Simulation summary

Within HSE06 hybrid DFT, Cd substituting for In in LaPdIn4Ga2 (P4/mmm) (1 in 16) is found to have a density of electronic states g(E) within roughly 0.4 eV on either side of the Fermi level of 0.246 states/eV per atom.
A Bi-on-Sn substitution (Bi_Sn) (site 3 of 3) in trigonal NbS7SeSn3 (P3m1) (sublattice concentration 1/9) was studied in r2SCAN+SOC, where its density of electronic states g(E) within roughly 0.4 eV on either side of the Fermi level equals 0.229 states/eV per atom.